Computed values

I4/mmm WSi2(110) on I4/m Ga2Te5(100) | r²SCAN+rVV10 (remark: this method failed a lab check: work of separation) | interface separation energy: 1.36 J m-2
F4̄3m GaAs (110) grown on Amm2 BaTiO₃ (010), lattice match 3 | r²SCAN+rVV10 with HSE06 band edges | valence band offset of GaAs with respect to BaTiO₃: 2.26 eV | conduction band offset of GaAs with respect to BaTiO₃: 0.0497 eV
Fm3̄m Al (100)/I4/mmm Mn₃Ga (001) junction | r²SCAN+rVV10 | interface separation energy: 3.58 J m-2 | shortest nearest-neighbour distance across the interface: 2.53 Å | work function of Al minus that of Mn₃Ga: 0.0970 eV
Pnma GeSe(001) on R-3m Sb2Te3(0001) | r²SCAN+rVV10 | interface separation energy: 0.256 J m-2 | shortest nearest-neighbour distance across the interface: 3.22 Å | interface dipole Δ: 0.0732 eV